Simulation summary

According to r2SCAN+rVV10, W₃Te₄ (space group R3̄) (remark: metallic, and in good metals electrons carry most of the heat) has a B/G of 2.40, a v_l of 2.64 km/s, a transverse elastic wave velocity v_t of 1.36 km/s, a Debye sound velocity v_D of 1.53 km/s, a Debye temp. of 154 K and a minimum phonon thermal conductivity of 0.34 W m⁻¹ K⁻¹.
At the DFT-r2SCAN level, Sr₆In₂O (space group Fm3̄m) (remark: metallic, and in good metals electrons carry most of the heat) shows a B/G of 2.79, a v_l of 3.12 km/s, a transverse elastic wave velocity v_t of 1.54 km/s, a Debye sound velocity v_D of 1.73 km/s, a Debye temp. of 159 K and a minimum phonon thermal conductivity of 0.33 W m⁻¹ K⁻¹.
According to DFT-r2SCAN, CaScIn (space group P6₃/mmc) (remark: metallic, and in good metals electrons carry most of the heat) has a B/G of 1.30, a v_l of 4.82 km/s, a transverse elastic wave velocity v_t of 2.97 km/s, a Debye sound velocity v_D of 3.28 km/s, a Debye temp. of 327 K and a minimum phonon thermal conductivity of 0.67 W m⁻¹ K⁻¹.
At the DFT-r2SCAN level, antiperovskite Mn₃ZnN (space group Pm3̄m) (remark: metallic, and in good metals electrons carry most of the heat) shows a B/G of 1.67, a v_l of 5.99 km/s, a transverse elastic wave velocity v_t of 3.46 km/s, a Debye sound velocity v_D of 3.84 km/s, a Debye temp. of 496 K and a minimum phonon thermal conductivity of 1.4 W m⁻¹ K⁻¹.
At the r2SCAN+U level, CuFeV4O12 (space group C2) shows a B/G of 2.24, a v_l of 5.51 km/s, a transverse elastic wave velocity v_t of 2.91 km/s, a Debye sound velocity v_D of 3.26 km/s, a Debye temp. of 410 K and a minimum phonon thermal conductivity of 1.1 W m⁻¹ K⁻¹.
At the DFT-r2SCAN level, SrLaAlO4 (space group I4mm) shows a B/G of 1.79, a v_l of 6.88 km/s, a transverse elastic wave velocity v_t of 3.89 km/s, a Debye sound velocity v_D of 4.33 km/s, a Debye temp. of 553 K and a minimum phonon thermal conductivity of 1.5 W m⁻¹ K⁻¹.
According to DFT-r2SCAN, Ti₇Zn₃ (space group C2/m) (remark: metallic, and in good metals electrons carry most of the heat) has a B/G of 1.99, a v_l of 5.62 km/s, a transverse elastic wave velocity v_t of 3.08 km/s, a Debye sound velocity v_D of 3.44 km/s, a Debye temp. of 405 K and a minimum phonon thermal conductivity of 1.0 W m⁻¹ K⁻¹.
According to r2SCAN+rVV10, Sr₅N₂S₂ (space group C2/m) has a B/G of 2.02, a v_l of 4.78 km/s, a transverse elastic wave velocity v_t of 2.61 km/s, a Debye sound velocity v_D of 2.91 km/s, a Debye temp. of 297 K and a minimum phonon thermal conductivity of 0.65 W m⁻¹ K⁻¹.